Calculated properties

- trigonal Al$_{5}$GaN$_{6}$ [P3m1], $\mathrm{Sc_{Al}}$ (site 3 of 5), 1 in every 20 substituted: GGA-PBEsol lattice constant a 3.141 Å, lattice constant c 15.11 Å, mean distance from the doped site to its 4 nearest neighbours 2.031 Å, change in volume per atom 1.381 %
- Ga2AlN3 [P3m1], P substituting for N (site 1 of 6), 1 in 24: GGA-PBEsol lattice constant a 3.190 Å, lattice constant c 15.54 Å, mean distance from the doped site to its 4 nearest neighbours 2.181 Å, change in volume per atom 2.997 %
- rhombohedral Al$_{2}$NP [R3m], $\mathrm{S_{P}}$, 6.25% S substitution: GGA-PBE lattice constant a 3.476 Å, lattice constant c 17.48 Å, mean distance from the doped site to its 4 nearest neighbours 2.327 Å, change in volume per atom -0.381 %
- triclinic HfN$_{4}$Ti$_{2}$Zr [P$\bar{1}$], $\mathrm{Bi_{Ti}}$, 1 in every 8 substituted: r2SCAN meta-GGA lattice constant a 3.174 Å, lattice constant b 5.455 Å, lattice constant c 5.495 Å, mean distance from the doped site to its 6 nearest neighbours 2.355 Å, change in volume per atom 4.649 %